- MoN (Pnma, No. 62), P trapped at a vacancy of Mo, P next to 3 N: RPBE on rescaled r2SCAN geometries (remark: not checked against measurements; the small cell strains the interstitial, raising its energy) binding energy of interstitial P to the vacancy (positive if they attract, without zero-point energy) 1.52 eV, binding energy of interstitial P to the vacancy (positive if they attract, with zero-point energy from r2SCAN) 1.54 eV